Ni adatom on a free-standing 1H-MoS2 monolayer with a nearest-neighbour S divacancy in the top layer / r2SCAN+rVV10 (remark: this method missed its lab check) / E_sheet + E_free atom − E_sheet+atom at the most stable site 4.17 eV / energy of the Ni atom at its global minimum site, bulk Ni as reference 0.68 eV / energy of the most strongly bound site measured from the adatom state on the pristine sheet -0.89 eV
one Fe atom on free-standing monolayer 1H-NbS2 with two S vacancies, one in each face and as close as they can be / rev-vdW-DF2 (remark: the same calculation in r2SCAN+rVV10 missed its lab check) / E_sheet + E_free atom − E_sheet+atom at the most stable site 4.70 eV / transition-state energy relative to the isolated atom, for passage through the sheet -3.06 eV / energy of the Fe atom at its global minimum site, bulk Fe as reference 0.34 eV / formation energy of the pass-through transition state, referenced to bulk Fe 1.97 eV / energy of the most strongly bound site measured from the adatom state on the pristine sheet 0.01 eV / relative energy of the pass-through transition state (zero: adatom on pristine sheet) 1.65 eV
individual Ru atom on a free-standing 1H-MoS2 membrane with a single-atom Mo vacancy / rev-vdW-DF2 on r2SCAN+rVV10 geometries (remark: the same calculation in r2SCAN+rVV10 missed its lab check) / E_sheet + E_free atom − E_sheet+atom at the most stable site 11.38 eV / transition-state energy relative to the isolated atom, for passage through the sheet -6.14 eV / energy of the most strongly bound site measured from the adatom state on the pristine sheet -8.19 eV / relative energy of the pass-through transition state (zero: adatom on pristine sheet) -2.94 eV
Al adatom on a free-standing 1T-ZrS2 monolayer with a nearest-neighbour S divacancy across the layer, one vacancy in the top and one in the bottom face / rev-vdW-DF2 on r2SCAN+rVV10 geometries (remark: the same calculation in r2SCAN+rVV10 missed its lab check; the empty opening is metastable) / E_sheet + E_free atom − E_sheet+atom at the most stable site 2.67 eV / transition-state energy relative to the isolated atom, for passage through the sheet -1.83 eV / energy of the most strongly bound site measured from the adatom state on the pristine sheet -0.25 eV / relative energy of the pass-through transition state (zero: adatom on pristine sheet) 0.59 eV
one Pd atom on free-standing graphene with a 21.8° tilt boundary of pentagons and heptagons / RPBE on r2SCAN+rVV10 geometries (remark: the same calculation in r2SCAN+rVV10 missed its lab check) / E_sheet + E_free atom − E_sheet+atom at the most stable site 0.90 eV / transition-state energy relative to the isolated atom, for passage through the sheet 5.32 eV / energy of the most strongly bound site measured from the adatom state on the pristine sheet -0.24 eV / relative energy of the pass-through transition state (zero: adatom on pristine sheet) 5.97 eV
one Cr atom on a free-standing 1H-WSe2 monolayer with a top-bottom Se vacancy pair at the closest possible separation / RPBE on r2SCAN+rVV10 geometries (remark: the same calculation in r2SCAN+rVV10 missed its lab check) / E_sheet + E_free atom − E_sheet+atom at the most stable site 1.77 eV / energy of the most strongly bound site measured from the adatom state on the pristine sheet -1.36 eV
single Pt atom on defective monolayer h-BN (free-standing, 4-atom vacancy: one N and its three first neighbours) / r2SCAN+rVV10 (remark: this method missed its lab check) / E_sheet + E_free atom − E_sheet+atom at the most stable site 7.81 eV / energy of the Pt atom at its global minimum site, bulk Pt as reference -1.70 eV / energy of the most strongly bound site measured from the adatom state on the pristine sheet -6.10 eV
one Bi adatom on free-standing monolayer 1H-MoS2 with a 21.8° pentagon-heptagon tilt boundary containing Mo-Mo bonds / r2SCAN+rVV10 (remark: this method missed its lab check) / E_sheet + E_free atom − E_sheet+atom at the most stable site 1.87 eV / transition-state energy relative to the isolated atom, for passage through the sheet 1.94 eV / energy of the Bi atom at its global minimum site, bulk Bi as reference 0.67 eV / formation energy of the pass-through transition state, referenced to bulk Bi 4.49 eV / energy of the most strongly bound site measured from the adatom state on the pristine sheet -1.55 eV / relative energy of the pass-through transition state (zero: adatom on pristine sheet) 2.27 eV
copper in #225, substitutional-interstitial Ag-N pair (Ag on the Cu site), 3.06 Å pair in a 108-site cell, 3 host atoms common to both first shells, N–Cu coordination number 6 / PBEsol on rescaled r2SCAN geometries (remark: not checked against measurements) / E_bind (> 0 attractive, < 0 repulsive) 0.087 eV
single Ir atom on free-standing graphene with a six-atom vacancy (one ring removed) whose 6 edge atoms are substituted by N / HSE06+rVV10 on r2SCAN+rVV10 geometries (remark: the same calculation in r2SCAN+rVV10 missed its lab check) / E_sheet + E_free atom − E_sheet+atom at the most stable site 4.73 eV / energy of the most strongly bound site measured from the adatom state on the pristine sheet -3.56 eV
one Ru atom on free-standing monolayer 1T-PtSe2 with one Pt vacancy / r2SCAN+rVV10 (remark: this method missed its lab check; a much deeper state that heals the lattice may be missing; a lower state that displaces an atom of the sheet isn't counted) / E_sheet + E_free atom − E_sheet+atom at the most stable site 6.43 eV / energy of the Ru atom at its global minimum site, bulk Ru as reference 0.24 eV / energy of the most strongly bound site measured from the adatom state on the pristine sheet -3.40 eV
one Hf atom on substrate-free graphene with a complex of one C vacancy and 3 N substitutionals on its rim sites / rev-vdW-DF2 on r2SCAN+rVV10 geometries (remark: the same calculation in r2SCAN+rVV10 missed its lab check) / E_sheet + E_free atom − E_sheet+atom at the most stable site 6.45 eV / transition-state energy relative to the isolated atom, for passage through the sheet -4.79 eV / energy of the most strongly bound site measured from the adatom state on the pristine sheet -4.83 eV / relative energy of the pass-through transition state (zero: adatom on pristine sheet) -3.17 eV
isolated W atom on free-standing monolayer h-BN with a four-atom hole (one N and its 3 neighbours) passivated by one H on each of its 6 rim atoms / RPBE on r2SCAN+rVV10 geometries (remark: the same calculation in r2SCAN+rVV10 missed its lab check) / E_sheet + E_free atom − E_sheet+atom at the most stable site -0.09 eV / transition-state energy relative to the isolated atom, for passage through the sheet 1.27 eV / energy of the most strongly bound site measured from the adatom state on the pristine sheet -0.03 eV / relative energy of the pass-through transition state (zero: adatom on pristine sheet) 1.15 eV
molybdenum in #229, H_i-N_i defect pair, 108-site supercell, pair separation 3.89 Å, 1 common host neighbor, H coordinated by 4 Mo and N by 6 Mo / r2SCAN (remark: not checked against measurements; the interaction reaches far, so further shells and periodic images may matter) / E_bind (> 0 attractive, < 0 repulsive) 0.094 eV
one Sr atom on free-standing monolayer 1H-TaS2 with one Ta vacancy / rev-vdW-DF2 (remark: the same calculation in r2SCAN+rVV10 missed its lab check) / E_sheet + E_free atom − E_sheet+atom at the most stable site 5.27 eV / energy of the Sr atom at its global minimum site, bulk Sr as reference -3.69 eV / energy of the most strongly bound site measured from the adatom state on the pristine sheet -0.53 eV
one Ni atom on free-standing monolayer 1H-MoTe2 with one Te vacancy in the upper face / r2SCAN+rVV10 (remark: this method missed its lab check) / E_sheet + E_free atom − E_sheet+atom at the most stable site 4.42 eV / transition-state energy relative to the isolated atom, for passage through the sheet -3.66 eV / energy of the Ni atom at its global minimum site, bulk Ni as reference 0.43 eV / formation energy of the pass-through transition state, referenced to bulk Ni 1.19 eV
W adatom on a free-standing 1T-PtSe2 monolayer with a nearest-neighbour Se divacancy across the layer, one vacancy in the top and one in the bottom face / r2SCAN+rVV10 (remark: this method missed its lab check; a lower state that displaces an atom of the sheet isn't counted) / E_sheet + E_free atom − E_sheet+atom at the most stable site 6.24 eV / energy of the W atom at its global minimum site, bulk W as reference 2.12 eV
Ir adatom on suspended single-layer 1H-MoS2 with a single Nb_Mo substitution / RPBE on r2SCAN+rVV10 geometries (remark: the same calculation in r2SCAN+rVV10 missed its lab check) / E_sheet + E_free atom − E_sheet+atom at the most stable site 3.28 eV / transition-state energy relative to the isolated atom, for passage through the sheet 0.15 eV / energy of the most strongly bound site measured from the adatom state on the pristine sheet -0.83 eV / relative energy of the pass-through transition state (zero: adatom on pristine sheet) 2.59 eV
one Ir atom on free-standing pristine monolayer WSe2 in the 1H phase, under 4% biaxial tension / HSE06+rVV10 on r2SCAN+rVV10 geometries (remark: the same calculation in r2SCAN+rVV10 missed its lab check) / E_sheet + E_free atom − E_sheet+atom at the most stable site 5.03 eV / transition-state energy relative to the isolated atom, for passage through the sheet -2.76 eV
Ga adatom on free-standing monovacancy graphene (one C atom missing) / HSE06+rVV10 on r2SCAN+rVV10 geometries (remark: the same calculation in r2SCAN+rVV10 missed its lab check) / E_sheet + E_free atom − E_sheet+atom at the most stable site 4.66 eV / transition-state energy relative to the isolated atom, for passage through the sheet -3.36 eV / energy of the most strongly bound site measured from the adatom state on the pristine sheet -3.66 eV / relative energy of the pass-through transition state (zero: adatom on pristine sheet) -2.36 eV
Cr adatom on free-standing 1H-MoS2 monolayer with a MoS_3 vacancy cut from the upper face, one Mo removed with three of its S neighbours / rev-vdW-DF2 on r2SCAN+rVV10 geometries (remark: the same calculation in r2SCAN+rVV10 missed its lab check) / E_sheet + E_free atom − E_sheet+atom at the most stable site 4.88 eV / transition-state energy relative to the isolated atom, for passage through the sheet -4.75 eV / energy of the most strongly bound site measured from the adatom state on the pristine sheet -3.50 eV / relative energy of the pass-through transition state (zero: adatom on pristine sheet) -3.37 eV
one Ir atom on a freestanding ML h-BN membrane with a single N-site vacancy (V_N) / rev-vdW-DF2 on r2SCAN+rVV10 geometries (remark: the same calculation in r2SCAN+rVV10 missed its lab check) / E_sheet + E_free atom − E_sheet+atom at the most stable site 8.92 eV / transition-state energy relative to the isolated atom, for passage through the sheet -4.87 eV / energy of the most strongly bound site measured from the adatom state on the pristine sheet -7.93 eV / relative energy of the pass-through transition state (zero: adatom on pristine sheet) -3.88 eV
one Pb atom on a free-standing 1H-MoS2 monolayer with a top-bottom S vacancy pair at the closest possible separation / RPBE on r2SCAN+rVV10 geometries (remark: the same calculation in r2SCAN+rVV10 missed its lab check) / E_sheet + E_free atom − E_sheet+atom at the most stable site 2.17 eV / transition-state energy relative to the isolated atom, for passage through the sheet 2.80 eV / energy of the most strongly bound site measured from the adatom state on the pristine sheet -1.58 eV / relative energy of the pass-through transition state (zero: adatom on pristine sheet) 3.40 eV
cobalt in #225, Mn–Mn solute pair (both atoms on Co lattice sites), 108-site supercell, 4.31 Å apart, on lattice sites 4.30 Å apart, sharing 2 host neighbours, parallel moments / PBEsol on rescaled r2SCAN geometries (remark: the same calculation in r2SCAN missed its lab check on indium's pairs in Cu and Ag) / E_bind (> 0 attractive, < 0 repulsive) -0.026 eV
one Cs atom on free-standing pristine monolayer 1H-MoS2 / rev-vdW-DF2 on r2SCAN+rVV10 geometries (remark: the same calculation in r2SCAN+rVV10 missed its lab check) / E_sheet + E_free atom − E_sheet+atom at the most stable site 1.84 eV / transition-state energy relative to the isolated atom, for passage through the sheet 11.56 eV
single Cu atom on defective monolayer h-BN (free-standing, 4-atom vacancy: one N and its three first neighbours) / HSE06+rVV10 on r2SCAN+rVV10 geometries (remark: the same calculation in r2SCAN+rVV10 missed its lab check) / E_sheet + E_free atom − E_sheet+atom at the most stable site 5.03 eV / energy of the most strongly bound site measured from the adatom state on the pristine sheet -4.77 eV
single Rh adatom on freestanding graphene with a divacancy passivated by 4 H atoms, one per edge atom / RPBE on r2SCAN+rVV10 geometries (remark: the same calculation in r2SCAN+rVV10 missed its lab check) / E_sheet + E_free atom − E_sheet+atom at the most stable site 2.28 eV / transition-state energy relative to the isolated atom, for passage through the sheet -1.43 eV / energy of the most strongly bound site measured from the adatom state on the pristine sheet -1.38 eV / relative energy of the pass-through transition state (zero: adatom on pristine sheet) -0.52 eV
one Pt atom on free-standing monolayer 1T-PtS2 with one S vacancy in the upper face / HSE06+rVV10 on r2SCAN+rVV10 geometries (remark: the same calculation in r2SCAN+rVV10 missed its lab check) / E_sheet + E_free atom − E_sheet+atom at the most stable site 5.73 eV / transition-state energy relative to the isolated atom, for passage through the sheet -1.76 eV / energy of the most strongly bound site measured from the adatom state on the pristine sheet -2.62 eV / relative energy of the pass-through transition state (zero: adatom on pristine sheet) 1.36 eV
isolated Bi atom on suspended single-layer h-BN containing a hexavacancy whose 6 edge atoms are each passivated by one H / RPBE on r2SCAN+rVV10 geometries (remark: the same calculation in r2SCAN+rVV10 missed its lab check) / E_sheet + E_free atom − E_sheet+atom at the most stable site -0.11 eV / transition-state energy relative to the isolated atom, for passage through the sheet 2.07 eV / energy of the most strongly bound site measured from the adatom state on the pristine sheet -0.01 eV / relative energy of the pass-through transition state (zero: adatom on pristine sheet) 1.95 eV
one Zn atom on free-standing pristine monolayer 1H-MoS2 / rev-vdW-DF2 on r2SCAN+rVV10 geometries (remark: the same calculation in r2SCAN+rVV10 missed its lab check) / E_sheet + E_free atom − E_sheet+atom at the most stable site 0.15 eV / transition-state energy relative to the isolated atom, for passage through the sheet 5.52 eV
one Rh atom on free-standing monolayer 1T-HfS2 with one S vacancy in the upper face / rev-vdW-DF2 on r2SCAN+rVV10 geometries (remark: the same calculation in r2SCAN+rVV10 missed its lab check; may not be converged) / E_sheet + E_free atom − E_sheet+atom at the most stable site 5.63 eV / transition-state energy relative to the isolated atom, for passage through the sheet -4.27 eV / energy of the most strongly bound site measured from the adatom state on the pristine sheet -0.99 eV / relative energy of the pass-through transition state (zero: adatom on pristine sheet) 0.37 eV
copper dialuminide in #140, substitutional-interstitial Ti-F pair (Ti on the Al site), theta-phase crystal structure, 96 atomic sites per supercell / RPBE on rescaled r2SCAN geometries (remark: not checked against measurements; the interaction reaches far, so further shells and periodic images may matter) / E_bind for the most energetically favourable geometry found (positive if bound) 0.155 eV